| Crystal | System | Functional | Remark | in-plane IR intensity per cell (x + y) [km/mol] |
|---|---|---|---|---|
| amorphous SiO2 with 4.1 OH per nm² | band of the rock of CH3 bonded to Si (mixed with the antisymmetric Si-C stretch of CH3 bonded to Si; the lower in wavenumber of 2 such; one mode per cell) at the reacting site after the step O-H* + SiMe3(OEt) → O-SiMe2(OEt)* + CH4, 1.5 nm² cell | PBEsol | not checked against measurements; one small patch, and a learned potential made the glass; the product may have lower forms; rough, from few k-points | 39 |